{"formula": "Sb2O3", "sg": "Pccn", "xc": "DFT-r2SCAN", "first-neighbor distance r(Sb–O) [Å]": 1.99}
{"formula": "CrB-type yttrium monosilicide", "xc": "DFT-r2SCAN", "NN Si–Si separation [Å]": 2.50, "first-neighbor distance r(Y–Si) [Å]": 2.96}
{"formula": "Ba2InS5Y", "sg": "Cmc2_1", "xc": "r2SCAN+rVV10", "first-neighbor distance r(In–S) [Å]": 2.40, "first-neighbor distance r(Y–S) [Å]": 2.63, "first-neighbor distance r(Ba–S) [Å]": 3.14}
{"formula": "CaGaLaO4", "sg": "Pnma", "xc": "DFT-r2SCAN", "first-neighbor distance r(Ga–O) [Å]": 1.81, "first-neighbor distance r(Ca–O) [Å]": 2.34, "first-neighbor distance r(La–O) [Å]": 2.36}
{"formula": "Ba3F10Np", "sg": "Cmcm", "xc": "DFT-r2SCAN", "first-neighbor distance r(Np–F) [Å]": 2.19, "first-neighbor distance r(Ba–F) [Å]": 2.63}
{"formula": "As3NaZn4", "sg": "R-3m", "xc": "DFT-r2SCAN", "first-neighbor distance r(Zn–As) [Å]": 2.44, "first-neighbor distance r(Na–As) [Å]": 3.09}
{"formula": "inverse spinel copper(II) gallate", "sg": "Imma", "xc": "DFT-r2SCAN", "first-neighbor distance r(Ga–O) [Å]": 1.86, "first-neighbor distance r(Cu–O) [Å]": 1.97}
{"formula": "IrS8Sn3", "sg": "C2/m", "xc": "r2SCAN+rVV10", "first-neighbor distance r(Ir–S) [Å]": 2.37, "first-neighbor distance r(Sn–S) [Å]": 2.56}
{"formula": "Au2S4SiSr", "sg": "I222", "xc": "r2SCAN+rVV10", "first-neighbor distance r(Si–S) [Å]": 2.15, "first-neighbor distance r(Au–S) [Å]": 2.33, "first-neighbor distance r(Sr–S) [Å]": 3.03}
{"formula": "SeTe3W2", "sg": "Pm", "xc": "r2SCAN+rVV10", "first-neighbor distance r(W–Se) [Å]": 2.52, "first-neighbor distance r(W–Te) [Å]": 2.69}
{"formula": "AgBS2", "sg": "C2/c", "xc": "r2SCAN+rVV10", "first-neighbor distance r(B–S) [Å]": 1.92, "first-neighbor distance r(Ag–S) [Å]": 2.46}
{"formula": "AuBiO2", "sg": "P2_1/m", "xc": "r2SCAN+rVV10", "first-neighbor distance r(Au–O) [Å]": 2.02, "first-neighbor distance r(Bi–O) [Å]": 2.19}
{"formula": "RbSe2Tb", "sg": "R-3m", "xc": "r2SCAN+rVV10", "first-neighbor distance r(Tb–Se) [Å]": 2.89, "first-neighbor distance r(Rb–Se) [Å]": 3.40}
{"formula": "Se6TiZr2", "sg": "C2/m", "xc": "r2SCAN+rVV10", "first-neighbor distance r(Ti–Se) [Å]": 2.57, "first-neighbor distance r(Zr–Se) [Å]": 2.66}
{"formula": "Zr6CoAs2", "sg": "P-62m", "xc": "DFT-r2SCAN", "first-neighbor distance r(Zr–Co) [Å]": 2.57, "first-neighbor distance r(Zr–As) [Å]": 2.88}
{"formula": "NASICON-type BaO24P6Zr4", "xc": "DFT-r2SCAN", "first-neighbor distance r(P–O) [Å]": 1.53, "first-neighbor distance r(Zr–O) [Å]": 2.03, "first-neighbor distance r(Ba–O) [Å]": 2.75}
{"formula": "CoLiN2Sr2", "sg": "P4_2/mnm", "xc": "DFT-r2SCAN", "first-neighbor distance r(Co–N) [Å]": 1.79, "first-neighbor distance r(Li–N) [Å]": 2.01, "first-neighbor distance r(Sr–N) [Å]": 2.64}
{"formula": "Cu2HgIn2S5", "sg": "Cm", "xc": "DFT-r2SCAN", "first-neighbor distance r(Cu–S) [Å]": 2.29, "first-neighbor distance r(In–S) [Å]": 2.46, "first-neighbor distance r(Hg–S) [Å]": 2.49}
{"formula": "BaO3PtSr", "sg": "C2/m", "xc": "DFT-r2SCAN", "first-neighbor distance r(Pt–O) [Å]": 2.02, "first-neighbor distance r(Sr–O) [Å]": 2.50, "first-neighbor distance r(Ba–O) [Å]": 2.58}
{"formula": "O3-NaS2V", "xc": "DFT-r2SCAN", "first-neighbor distance r(V–S) [Å]": 2.47, "first-neighbor distance r(Na–S) [Å]": 2.82}
{"formula": "Be5Te3Se2", "sg": "I-4m2", "xc": "DFT-r2SCAN", "first-neighbor distance r(Be–Se) [Å]": 2.29, "first-neighbor distance r(Be–Te) [Å]": 2.42}
{"formula": "chenite (CuH6O14Pb4S2)", "xc": "DFT-r2SCAN", "first-neighbor distance r(H–O) [Å]": 0.97, "first-neighbor distance r(S–O) [Å]": 1.48, "first-neighbor distance r(Cu–O) [Å]": 1.94, "first-neighbor distance r(Pb–O) [Å]": 2.37}
{"formula": "BaFeN2", "sg": "Cmce", "xc": "DFT-r2SCAN", "first-neighbor distance r(Fe–N) [Å]": 1.78, "first-neighbor distance r(Ba–N) [Å]": 2.75}
{"formula": "β1-potassium hexafluorouranate(IV)", "xc": "r2SCAN+U", "first-neighbor distance r(U–F) [Å]": 2.27, "first-neighbor distance r(K–F) [Å]": 2.60}
{"formula": "Ag3NbTe4", "sg": "P-43m", "xc": "r2SCAN+rVV10", "first-neighbor distance r(Nb–Te) [Å]": 2.71, "first-neighbor distance r(Ag–Te) [Å]": 2.73}
{"formula": "CSi7", "sg": "P-43m", "xc": "DFT-r2SCAN", "first-neighbor distance r(Si–C) [Å]": 2.01, "NN Si–Si separation [Å]": 2.32}
{"formula": "OSe3Te", "sg": "P1", "xc": "r2SCAN+rVV10", "first-neighbor distance r(Te–O) [Å]": 1.88, "NN Se–Se separation [Å]": 2.32, "first-neighbor distance r(Te–Se) [Å]": 2.53}
{"formula": "Cd13Rb", "sg": "Fm-3c", "xc": "DFT-r2SCAN", "NN Cd–Cd separation [Å]": 2.88, "first-neighbor distance r(Rb–Cd) [Å]": 4.02}
{"formula": "FGeO4P", "sg": "Pnma", "xc": "DFT-r2SCAN", "first-neighbor distance r(P–O) [Å]": 1.53, "first-neighbor distance r(Ge–O) [Å]": 1.82, "first-neighbor distance r(Ge–F) [Å]": 1.90}
{"formula": "BiGaSe3", "sg": "Ama2", "xc": "r2SCAN+rVV10", "first-neighbor distance r(Ga–Se) [Å]": 2.36, "first-neighbor distance r(Bi–Se) [Å]": 2.81}
{"formula": "Ba4Cr2MoO12W", "sg": "R-3m", "xc": "r2SCAN+U", "first-neighbor distance r(W–O) [Å]": 1.93, "first-neighbor distance r(Cr–O) [Å]": 1.96, "first-neighbor distance r(Mo–O) [Å]": 2.05, "first-neighbor distance r(Ba–O) [Å]": 2.77}
{"formula": "O11Ru4Sr4", "sg": "Pm", "xc": "DFT-r2SCAN", "first-neighbor distance r(Ru–O) [Å]": 1.96, "first-neighbor distance r(Sr–O) [Å]": 2.48}